First-principles data

At the DFT-LDA level, tetragonal (P42/nmc) ZrO2 with Al on 6.25% of the cation sites and Ta on 6.25% of the cation sites (clamped to the polar phase's (001) plane at +2% biaxial strain, in its own lowest orientation, one quasi-random Zr28Al2Ta2O64 cell) (remark: not checked against measurements; the tetragonal cell is distorted, and is tetragonal only on average) shows a shortest lattice parameter of the pseudocubic cell of 4.975 Å, an intermediate pseudo-cubic cell parameter of 5.076 Å and a pseudocubic long-axis length of 5.312 Å.